{"formula": "Mg2Rh", "sg": "Cmcm", "case": "(010) surface, 13.6 Å film", "xc": "r²SCAN", "mean nearest-neighbour distance [Å]": 2.697, "vertical distance between the film's topmost and bottommost nuclei [Å]": 12.03, "shortest interatomic distance [Å]": 2.608}
{"formula": "LaPt2Zn2", "sg": "I4/mmm", "case": "(100) surface, 8.0 Å film", "xc": "r²SCAN", "mean nearest-neighbour distance [Å]": 2.638, "vertical distance between the film's topmost and bottommost nuclei [Å]": 6.008, "shortest interatomic distance [Å]": 2.533}
{"formula": "(10-10)-oriented AlGa2Sb3 surface", "sg": "P63mc, No. 186", "case": "3.7 Å slab", "xc": "HSE06", "mean nearest-neighbour distance [Å]": 2.622, "vertical distance between the film's topmost and bottommost nuclei [Å]": 2.029, "shortest interatomic distance [Å]": 2.618}
{"formula": "Pd2In3", "sg": "P4/mbm", "case": "(100) surface, 7.3 Å film", "xc": "r²SCAN", "mean nearest-neighbour distance [Å]": 2.708, "vertical distance between the film's topmost and bottommost nuclei [Å]": 5.955, "shortest interatomic distance [Å]": 2.679}
{"formula": "(010)-oriented Mg2B surface", "sg": "C2/m, No. 12", "case": "9.4 Å slab", "xc": "r²SCAN", "mean nearest-neighbour distance [Å]": 2.394, "vertical distance between the film's topmost and bottommost nuclei [Å]": 8.258, "shortest interatomic distance [Å]": 1.619}
{"formula": "(110)-oriented V2Y2O7 surface", "sg": "C2/m, No. 12", "case": "5.3 Å slab", "xc": "r²SCAN", "mean nearest-neighbour distance [Å]": 1.855, "vertical distance between the film's topmost and bottommost nuclei [Å]": 4.343, "shortest interatomic distance [Å]": 1.765}
{"formula": "dichromium boride (Cr2B)", "case": "(010) film, thickness ≈ 7 Å, Mn substituted for the outermost Cr", "xc": "PBEsol", "remark": "doubtful", "mean nearest-neighbour distance [Å]": 2.065, "thickness d from the bottommost to the topmost atom [Å]": 6.400, "substituent–host nearest-neighbor distance in the film [Å]": 2.174}
{"formula": "(10-10)-oriented Ga2ZnAu2La surface", "sg": "P-3m1, No. 164", "case": "11.4 Å slab", "xc": "r²SCAN", "mean nearest-neighbour distance [Å]": 2.684, "vertical distance between the film's topmost and bottommost nuclei [Å]": 10.15, "shortest interatomic distance [Å]": 2.466}
{"formula": "MgZr2Au3", "sg": "P4/mmm", "case": "(110) surface, 8.7 Å film", "xc": "r²SCAN", "mean nearest-neighbour distance [Å]": 2.857, "vertical distance between the film's topmost and bottommost nuclei [Å]": 6.980, "shortest interatomic distance [Å]": 2.797}
{"formula": "(110)-oriented antifluorite dicalcium stannide surface", "case": "10.6 Å slab", "xc": "r²SCAN", "mean nearest-neighbour distance [Å]": 3.198, "vertical distance between the film's topmost and bottommost nuclei [Å]": 7.836, "shortest interatomic distance [Å]": 3.183}
{"formula": "Be2Nd2SiO7", "sg": "P-421m", "case": "(100) surface, 3.7 Å film", "xc": "PBEsol", "mean nearest-neighbour distance [Å]": 1.667, "vertical distance between the film's topmost and bottommost nuclei [Å]": 2.377, "shortest interatomic distance [Å]": 1.523}
{"formula": "(110)-oriented Pt4Co surface", "sg": "I4/m, No. 87", "case": "12.9 Å slab", "xc": "PBEsol", "mean nearest-neighbour distance [Å]": 2.629, "vertical distance between the film's topmost and bottommost nuclei [Å]": 11.66, "shortest interatomic distance [Å]": 2.561}
{"formula": "(010)-oriented SbGaS2Te surface", "sg": "Cc, No. 9", "case": "18.6 Å slab", "xc": "PBEsol", "mean nearest-neighbour distance [Å]": 2.384, "vertical distance between the film's topmost and bottommost nuclei [Å]": 17.60, "shortest interatomic distance [Å]": 2.230}
{"formula": "(100)-oriented D022 Pd3V surface", "sg": "I4/mmm, No. 139", "case": "7.6 Å slab", "xc": "PBEsol", "remark": "not the ground state", "mean nearest-neighbour distance [Å]": 2.576, "vertical distance between the film's topmost and bottommost nuclei [Å]": 5.787, "shortest interatomic distance [Å]": 2.542}
{"formula": "(110)-oriented AlNi2Mg surface", "sg": "P4/mmm, No. 123", "case": "4.1 Å slab", "xc": "r²SCAN", "mean nearest-neighbour distance [Å]": 2.469, "vertical distance between the film's topmost and bottommost nuclei [Å]": 2.492, "shortest interatomic distance [Å]": 2.402}
{"formula": "(11-20)-oriented AlTa surface", "sg": "P63/mmc, No. 194", "case": "8.7 Å slab", "xc": "r²SCAN", "mean nearest-neighbour distance [Å]": 2.763, "vertical distance between the film's topmost and bottommost nuclei [Å]": 6.983, "shortest interatomic distance [Å]": 2.739}
{"formula": "(101)-oriented NiNb4P surface", "sg": "P4/mcc, No. 124", "case": "7.7 Å slab", "xc": "r²SCAN", "mean nearest-neighbour distance [Å]": 2.518, "vertical distance between the film's topmost and bottommost nuclei [Å]": 6.385, "shortest interatomic distance [Å]": 2.410}
{"formula": "(010)-oriented AlZn5Y6 surface", "sg": "Cmmm, No. 65", "case": "22.5 Å slab", "xc": "r²SCAN", "mean nearest-neighbour distance [Å]": 3.059, "vertical distance between the film's topmost and bottommost nuclei [Å]": 20.19, "shortest interatomic distance [Å]": 3.016}
{"formula": "(100)-oriented Sr3BaSb2O surface", "sg": "I4mm, No. 107", "case": "7.4 Å slab", "xc": "r²SCAN", "mean nearest-neighbour distance [Å]": 2.831, "vertical distance between the film's topmost and bottommost nuclei [Å]": 5.429, "shortest interatomic distance [Å]": 2.440}
{"formula": "(100)-oriented Ga2Co2Sr surface", "sg": "I4/mmm, No. 139", "case": "4.1 Å slab", "xc": "r²SCAN", "mean nearest-neighbour distance [Å]": 2.468, "vertical distance between the film's topmost and bottommost nuclei [Å]": 2.696, "shortest interatomic distance [Å]": 2.326}
{"formula": "(11-20)-oriented InAuSc surface", "sg": "P63/mmc, No. 194", "case": "9.5 Å slab", "xc": "r²SCAN", "mean nearest-neighbour distance [Å]": 2.828, "vertical distance between the film's topmost and bottommost nuclei [Å]": 7.664, "shortest interatomic distance [Å]": 2.721}
{"formula": "Cs2TlMnCl6", "case": "(110) film, about 8 Å thick (on the ordered crystal's own axes), with F for the outermost Cl", "xc": "PBEsol", "mean nearest-neighbour distance [Å]": 2.451, "thickness d from the bottommost to the topmost atom [Å]": 5.145, "substituent–host nearest-neighbor distance in the film [Å]": 1.807}
{"formula": "(100)-oriented PdLa3 surface", "sg": "Pnma, No. 62", "case": "10.8 Å slab", "xc": "r²SCAN", "mean nearest-neighbour distance [Å]": 2.922, "vertical distance between the film's topmost and bottommost nuclei [Å]": 10.05, "shortest interatomic distance [Å]": 2.786}
{"formula": "AlZn2Cu5", "case": "(100) film, t_film ≈ 7 Å, surface ∥ parent {110}_tet, In replacing the outermost Al", "xc": "PBEsol", "mean nearest-neighbour distance [Å]": 2.500, "thickness d from the bottommost to the topmost atom [Å]": 6.419, "substituent–host nearest-neighbor distance in the film [Å]": 2.667}